r2SCAN+rVV10 run on amorphous SiO₂ slab bearing 4.1 OH per square nanometer of surface, band of the antisymmetric C-H stretch of CH2 bonded to C and N (2 modes per cell) at the reacting site after the step O-H* + SiMe3(NEt2) → O-SiMe2(NEt2)* + CH4, cell area 1.5 nm² (remark: such values missed their lab check in r2SCAN+rVV10; one small patch, and a learned potential made the glass; the product may have lower forms) finished: harmonic freq. (intensity-weighted avg.) = 3047 1/cm, Morse estimate of the anharmonic vibrational wave number = 2916 1/cm, harmonic wavenumber ν̃ of the deuterated analogue (D instead of H) = 2260 1/cm
r2SCAN+rVV10 run on hydroxylated (-111) surface of monoclinic HfO₂ with 2.3 terminal OH/nm² and 2.3 bridging OH/nm², band of the bend of OH bonded to two Hf (the highest in wavenumber of 4 such; one mode per cell) at the reacting site before the step O-H* + O-MoO2Cl* → (O)2MoO2* + HCl (earlier: MoO2Cl2 binds at O-H and loses Cl as HCl), cell area 1.3 nm² (remark: such values missed their lab check in r2SCAN+rVV10; other bonds also changed, which the equation doesn't show) finished: harmonic normal-mode frequency = 1036 1/cm, harmonic wavenumber ν̃ of the deuterated analogue (D instead of H) = 753 1/cm